Calculated properties

r2SCAN+U run on CeAc₃O₆ (#148) finished: field gradient Vzz (Ac) = -30.6 ×10²¹ V/m², field gradient's asymmetry (Ac) = 0.36
r²SCAN run on Y3Fe7B2 (R-3m) finished: field gradient Vzz (B) = -0.23 ×10²¹ V/m², field gradient's asymmetry (B) = 0.00, quadrupole coupling size (B) = 0.225 MHz, highest NQR line (B) = 0.113 MHz
r2SCAN+rVV10 run on C₁₅H₁₅FN₂O₂ (#2) finished: electron mass (at 17° from [110]) = 6.9 m_e, electron mass (at 16° from [1−11]) = 16 m_e, electron mass (at 19° from [1−1−1]) = 40 m_e
r²SCAN run on LaY₂Pt₉ (#166) finished: bulk modulus = 185 GPa
r²SCAN run on TaCo4Pd (F-43m) finished: plasma frequency = 3.73 eV, rms Fermi velocity = 2.51 ×10⁵ m/s, resistivity times mean free path = 10.3 ×10⁻¹⁶ Ω m², spin polarisation of current = 31 %
r²SCAN run on SrNiGe (#12) finished: plasma frequency = 2.97 eV, rms Fermi velocity = 3.65 ×10⁵ m/s, resistivity times mean free path = 23.3 ×10⁻¹⁶ Ω m², lowest plasma frequency = 2.17 eV, highest plasma frequency = 3.68 eV, resistivity times mean free path along best axis = 15.4 ×10⁻¹⁶ Ω m²
r²SCAN run on Cu₂PdSiS₄ (#121) finished: mean Bader basin volume (Cu) = 13.1 Å³, mean Bader basin volume (Pd) = 19.5 Å³, mean Bader basin volume (Si) = 5.9 Å³, mean Bader basin volume (S) = 23.0 Å³
r²SCAN run on SrPdCuAs₂ (#129) finished: states at the Fermi level = 0.43 per eV per atom